First-principles data

## SnTaTi (I4/mmm), (001) surface plane, thickness t = 21.9 Å
TASK results
work function: 3.70 eV

## Ag2RhSr4, (110)-oriented slab, ≈13-Å-thick layer with the outermost Sr substituted by Ba, indices in the ordered crystal's lattice basis
LDA results
work function: 1.55 eV